Simulation summary

Task: estimate the r2SCAN meta-GGA result for a boron substitutional on carbon (B_C) in Na2MgC2O6 (space group R-3) (substitution level 1/8).
Answer: theoretical widest DOS gap near the Fermi level EF 4.865 eV and theoretical highest occupied to lowest unoccupied eigenvalue gap 0.393 eV

Task: estimate the DFT (PBEsol) result for the (100) facet of CaGa2SiN4 (space group I-42m) (7.4 Å thin film).
Answer: conduction band minimum below the vacuum level 5.2 eV